Calculated properties

Task: estimate the r2SCAN+rVV10 result for a Mg(0001)/KBr(001) stack.
Answer: interface spacing 3.37 Å

Task: estimate the r2SCAN+rVV10 result for fcc Co(100)/SrN2O6(100), fit 2 (remark: this method failed a lab check: work of separation).
Answer: work of separation (WoS) 0.992 J/m²

Q: What does r2SCAN+rVV10 with HSE06 band edges give for a Re(10-10) contact to BP(110), fit 2 (remark: this method failed a lab check: a barrier's change between two metals on one substrate)?
A: The n-type Schottky barrier is 1.33 eV and the p-type Schottky barrier is 0.618 eV.

Task: estimate the r2SCAN+rVV10 result for a bilayer with PdSe2 on top of WSe2.
Answer: interface binding energy 16.0 meV/Å², interlayer separation 3.37 Å and interface dipole barrier 0.0670 eV

Task: estimate the r2SCAN result for WSi2 on AlGaSb2(001).
Answer: specific interfacial energy 2.20 J/m²

Task: estimate the r2SCAN+rVV10 result for Mo5Si3(110)/Ar(100) (remark: this method failed a lab check: work of separation).
Answer: work of separation (WoS) 0.190 J/m²

Task: estimate the r2SCAN+rVV10 result for hexagonal NbN(10-10)/Gd2O3(110).
Answer: d_min (film–substrate) 1.86 Å and potential step due to the interface dipole 2.89 eV

Task: estimate the r2SCAN+rVV10 result for F-43m InSb(110) on Pnma Sb2Se3(100).
Answer: work of separation (WoS) 0.236 J/m², d_min (film–substrate) 2.65 Å and potential step due to the interface dipole -0.0945 eV

Q: What does r2SCAN+rVV10 give for CdP2(100)/rhombohedral Al2O3(11-23)?
A: The work of separation (WoS) is 0.979 J/m², the d_min (film–substrate) is 2.24 Å and the potential step due to the interface dipole is 0.370 eV.

Task: estimate the r2SCAN+rVV10 result for a NiAl(110)/CaZrO3(001) stack.
Answer: interface spacing 2.15 Å

Task: estimate the r2SCAN result for Al0.8B0.2O0.33N0.78 on a GaN substrate (remark: a learned potential made the glass).
Answer: mass density of the insulator 2.72 g/cm³ and ε_inf (insulator) 3.56

Q: What does r2SCAN+rVV10 give for K3OI(100)/Bi2TeO5(100)?
A: The work of separation (WoS) is 1.22 J/m², the d_min (film–substrate) is 2.07 Å and the potential step due to the interface dipole is -2.22 eV.